First-principles data

* monoclinic MgAs2Se4 [C2/m]: r²SCAN + SOC valence spin splitting 0.00 meV, valence spin splitting coefficient α 0.00 eV Å, conduction spin splitting 0.00 meV, conduction spin splitting coefficient α 0.00 eV Å
* tetragonal Pa2MgCeO8 [I-4m2]: r²SCAN + SOC valence spin splitting 0.00 meV, conduction spin splitting 0.00 meV
* orthorhombic BPBr6 [Pnma]: r²SCAN + SOC valence spin splitting 0.00 meV, valence spin splitting coefficient α 0.00 eV Å, conduction spin splitting 0.00 meV, conduction spin splitting coefficient α 0.00 eV Å
* monoclinic C16H12F4N2 [P2_1/c]: r²SCAN + SOC valence spin splitting 0.00 meV, valence spin splitting coefficient α 0.00 eV Å, conduction spin splitting 0.00 meV, conduction spin splitting coefficient α 0.00 eV Å
* trigonal Bi2Sr2Se5 [P-3m1]: r²SCAN + SOC valence spin splitting 0.00 meV, valence spin splitting coefficient α 0.00 eV Å, conduction spin splitting 0.00 meV, conduction spin splitting coefficient α 0.00 eV Å
* C9H6Cd2Cl3N7 [P21]: r²SCAN + SOC valence spin splitting 1 meV, conduction spin splitting 0.00 meV
* tetragonal In3ICl2 [I4/mmm]: r²SCAN + SOC valence spin splitting 0.00 meV, valence spin splitting coefficient α 0.00 eV Å, conduction spin splitting 0.00 meV, conduction spin splitting coefficient α 0.00 eV Å
* trigonal NaRbAsH [P3m1]: r²SCAN + SOC valence spin splitting 0.00 meV, conduction spin splitting 0.00 meV, conduction spin splitting coefficient α 0.09 eV Å
* orthorhombic Al5P3S3 [Pmm2]: r²SCAN + SOC valence spin splitting 0.00 meV, conduction spin splitting 0.00 meV
* monoclinic Mg2K3RbGe2 [Pm]: r²SCAN + SOC valence spin splitting 0.00 meV, conduction spin splitting 0.00 meV, conduction spin splitting coefficient α 0.06 eV Å
* orthorhombic AlBa3As3 [Cmce]: r²SCAN + SOC valence spin splitting 0.00 meV, valence spin splitting coefficient α 0.00 eV Å, conduction spin splitting 0.00 meV, conduction spin splitting coefficient α 0.00 eV Å
* trigonal Rb3Nb3O12B2 [P31m]: r²SCAN + SOC valence spin splitting 0.00 meV, conduction spin splitting 0.00 meV, conduction spin splitting coefficient α 0.06 eV Å
* orthorhombic CuY2RbS4 [Cmcm]: r²SCAN + SOC valence spin splitting 0.00 meV, valence spin splitting coefficient α 0.00 eV Å, conduction spin splitting 0.00 meV, conduction spin splitting coefficient α 0.00 eV Å
* CH6N2O3 [Pbcn]: r²SCAN + SOC valence spin splitting 0.00 meV, valence spin splitting coefficient α 0.00 eV Å, conduction spin splitting 0.00 meV, conduction spin splitting coefficient α 0.00 eV Å
* ilmenite-type ZnTiO3 [R-3]: r²SCAN + SOC valence spin splitting 0.00 meV, valence spin splitting coefficient α 0.00 eV Å, conduction spin splitting 0.00 meV, conduction spin splitting coefficient α 0.00 eV Å
* monoclinic ZrCuRbSe3 [P2_1/m]: r²SCAN + SOC valence spin splitting 0.00 meV, valence spin splitting coefficient α 0.00 eV Å, conduction spin splitting 0.00 meV, conduction spin splitting coefficient α 0.00 eV Å
* monoclinic CaTa2O11P2 [C2/c]: r²SCAN + SOC valence spin splitting 0.00 meV, valence spin splitting coefficient α 0.00 eV Å, conduction spin splitting 0.00 meV, conduction spin splitting coefficient α 0.00 eV Å
* monoclinic BaTe2F10 [C2/c]: r²SCAN + SOC valence spin splitting 0.00 meV, valence spin splitting coefficient α 0.00 eV Å, conduction spin splitting 0.00 meV, conduction spin splitting coefficient α 0.00 eV Å
* hexagonal InCa3N3 [P6_3/m]: r²SCAN + SOC valence spin splitting 0.00 meV, valence spin splitting coefficient α 0.00 eV Å, conduction spin splitting 0.00 meV, conduction spin splitting coefficient α 0.00 eV Å
* triclinic C17H9Cl2NO3Pb [P-1]: r²SCAN + SOC valence spin splitting 0.00 meV, valence spin splitting coefficient α 0.00 eV Å, conduction spin splitting 0.00 meV, conduction spin splitting coefficient α 0.00 eV Å
* sillimanite (Al2SiO5): r²SCAN + SOC valence spin splitting 0.00 meV, valence spin splitting coefficient α 0.00 eV Å, conduction spin splitting 0.00 meV, conduction spin splitting coefficient α 0.00 eV Å
* monoclinic C7H10O6 [P2_1]: r²SCAN + SOC valence spin splitting 0.00 meV, conduction spin splitting 0.00 meV
* InAlF4 [C2/c]: r²SCAN + SOC valence spin splitting 0.00 meV, valence spin splitting coefficient α 0.00 eV Å, conduction spin splitting 0.00 meV, conduction spin splitting coefficient α 0.00 eV Å
* triclinic C26H36Br2N4O6 [P-1]: r²SCAN + SOC valence spin splitting 0.00 meV, valence spin splitting coefficient α 0.00 eV Å, conduction spin splitting 0.00 meV, conduction spin splitting coefficient α 0.00 eV Å